TM gives VYO₄ (Cmcm, orthorhombic) an E − E(I41/amd) of 114.3 meV per atom.